DFT results

Si3N4/Al0.25Ga0.75N stack with interfaces on the polar Al0.25Ga0.75N faces, N vacancy (charge +1; 5.8 Å into the Al0.25Ga0.75N from the interface at the N face (000-1) of Al0.25Ga0.75N; nearest its centre are Ga at 1.9 Å, Ga at 1.9 Å and Al at 2.0 Å) in a stack by PBEsol on HSE06 geometries (remark: atoms' shifts narrowly missed their lab check; one small model of the interface) → defect-induced Ga 2p BE shift without final-state effects (mean of 2 atoms 1.9 Å from the defect center) 0.62 eV, initial-state Al 2p binding energy shift due to the defect, for a single atom 2.0 Å from the defect centre 0.95 eV, initial-state Al 2p binding energy shift due to the defect, for a single atom 2.6 Å from the defect centre 0.48 eV, defect-induced N 1s core-level binding energy shift (initial-state approximation, mean of 4 atoms at 3.1 Å from the defect centre, lower-valued of 2 groups there) 0.36 eV, mean initial-state N 1s core-level shift (CLS) in binding energy due to the defect for 3 atoms at 3.1 Å from its centre (higher in value of 2 inequivalent sets there) 0.43 eV, initial-state N 1s core-level binding-energy shift from the defect, 2-atom mean at 3.2 Å from the defect's centre, sort ranked 3rd highest in value of 3 there 0.28 eV